transition-state theory on optB88-vdW//r2SCAN+rVV10 (no better than guessing on published processes) run on clean W(110) surface versus an a-SiO2 surface with 4.1 OH groups per nm², initial uptake of HfCl4 after the inhibitor 1-hexene (100 Pa; a layer with a one-molecule gap in each cell wherever it stays), precursor partial pressure 10 Pa (remark: r2SCAN+rVV10 missed its lab check on sticking probabilities; first steps on ideal surfaces, not a film's selectivity; one patch of a glass that a learned potential made; the limits are for a further step that takes 1 s or no time; the slab has a lower form; this approach missed its lab check on selectivity; uptake on SiO2 is rough; uptake on W(110) is rough) finished: lower bound on log10 of the ratio of uptake rates, W(110) to SiO2, at 150 °C = -2.0, lower bound on log10 of the ratio of uptake rates, W(110) to SiO2, at 250 °C = -5.1, lower bound on log10 of the ratio of uptake rates, W(110) to SiO2, at 350 °C = -7.0, orders of magnitude by which uptake on W(110) is faster than on SiO2 at 150 °C, upper limit = -0.2, orders of magnitude by which uptake on W(110) is faster than on SiO2 at 250 °C, upper limit = -0.7, orders of magnitude by which uptake on W(110) is faster than on SiO2 at 350 °C, upper limit = -1.2